orthorhombic ordered InP0.75As0.25 in I212121, S-on-As substitution, substituted fraction x = 1/4 / HSE06 (remark: doubtful: it includes the strain energy of another functional's geometry) / substitution energy 0.4 eV
orthorhombic Hf2Ti2Al3 in Cmmm, Sc-on-Hf substitution, substituted fraction x = 1/8 / HSE06 / substitution energy 0.3 eV
CaRhN in P42/mmc, Mn substituting for Rh, 1 in 8 / LDA (remark: doubtful: it includes the strain energy of another functional's geometry) / substitution energy 0.3 eV
rhombohedral LaCuO3 in R-3c, Gd-on-La substitution, substituted fraction x = 1/8 / PBEsol / substitution energy 0.4 eV
hexagonal Zr5Sn3C in P63/mcm, In-on-Sn substitution, substituted fraction x = 1/12 / HSE06 / substitution energy 0.7 eV
tetragonal V2Pd3 in I4/mmm, Co-on-Pd substitution (next to 4 Pd and 8 V), substituted fraction x = 1/15 / HSE06 (remark: doubtful: it includes the strain energy of another functional's geometry) / substitution energy 0.8 eV
tetragonal ordered Ba2.5Ca0.5Mg2 in P4/mmm, Al-on-Mg substitution (site 2 of 2), substituted fraction x = 1/16 / BEEF-vdW (remark: doubtful: it includes the strain energy of another functional's geometry) / substitution energy -0.1 eV
TiNb6Ga in Amm2, Si substituting for Ga, 1 in 4 / HSE06 (remark: doubtful: it includes the strain energy of another functional's geometry) / substitution energy -0.4 eV
orthorhombic WAlO4 in Cmmm, Re-on-W substitution, substituted fraction x = 1/4 / N12 (remark: doubtful: it includes the strain energy of another functional's geometry) / substitution energy 1.4 eV
hexagonal HfSiC2 in P63mc, B-on-Si substitution (site 2 of 2), substituted fraction x = 1/12 / PBEsol / substitution energy 3.3 eV
tetragonal HfGeSe in P4/nmm, Br-on-Se substitution, substituted fraction x = 1/16 / LDA (remark: doubtful: it includes the strain energy of another functional's geometry) / substitution energy 0.7 eV
cubic ZrRu3C in Pm-3m, Ti-on-Zr substitution, substituted fraction x = 1/8 / r2SCAN / substitution energy 0.7 eV